With r²SCAN+U+rVV10, we obtain for Ca2YbCu2O4Br2 in I4/mmm a magnetic moment per atom of 0.0 μB/atom.
Calculations on Ti6CuAl3 in P21/m with DFT (r2SCAN) yield a magnetic moment per atom of 0.0 μB/atom.
Calculations on ScTa4Mn5 in P4/mmm with DFT (r2SCAN) yield a magnetic moment per atom of 0.5 μB/atom.
With DFT (r2SCAN), we obtain for Gd2SiO4(CO3) in P-1 a magnetic moment per atom of 0.0 μB/atom.
Calculations on CrFe4Co in P4/mmm with DFT (r2SCAN) yield a magnetic moment per atom of 1.9 μB/atom.
With r²SCAN+U+rVV10, we obtain for TiOF in Pmmn a magnetic moment per atom of 0.0 μB/atom.
Calculations on K3CdPu2O9 in Cm with r²SCAN+U yield a magnetic moment per atom of 0.1 μB/atom.
With r²SCAN+U, we obtain for CuPtCrO6 in C2/c a magnetic moment per atom of 0.1 μB/atom.
With DFT (r2SCAN), we obtain for Co7Ni5 in Pmm2 a magnetic moment per atom of 1.4 μB/atom.
With DFT (r2SCAN), we obtain for Mn5Al2SiB2 in P4/mbm a magnetic moment per atom of 0.9 μB/atom.
With DFT (r2SCAN), we obtain for Rb3Ag2HAs4O14 in P-1 a magnetic moment per atom of 0.0 μB/atom.
Calculations on Y5CoTe4 in I4/m with r²SCAN+rVV10 yield a magnetic moment per atom of 0.0 μB/atom.
Calculations on CsPuRuO6 in Imma with r²SCAN+U yield a magnetic moment per atom of 0.2 μB/atom.
With DFT (r2SCAN), we obtain for Fe3Pd6Cu2 in C2/m a magnetic moment per atom of 1.0 μB/atom.
With DFT (r2SCAN), we obtain for Sr11Re4O24 in I41/a a magnetic moment per atom of 0.1 μB/atom.
Calculations on RbCuNpS3 in Cmcm with DFT (r2SCAN) yield a magnetic moment per atom of 0.5 μB/atom.